Simulation summary

- TaMo2 in Fd-3m: Eliashberg theory (on r²SCAN's linear response, with PBEsol's spin-orbit correction) coherence length ξ of the defect-free superconductor from r2SCAN, with any correction for spin-orbit interaction 10 nm, electron–phonon coupling constant times mean square phonon energy (r2SCAN, including any spin–orbit correction) 419 meV², ω_log (r2SCAN, with any SOC correction) 15.9 meV
- Tl5Pb4 in I4/mmm: Eliashberg theory (on r²SCAN's linear response, with PBEsol's spin-orbit correction) coherence length ξ of the defect-free superconductor from r2SCAN, with any correction for spin-orbit interaction 58 nm, electron–phonon coupling constant times mean square phonon energy (r2SCAN, including any spin–orbit correction) 37 meV², logarithmically averaged phonon energy ħω_log 3.85 meV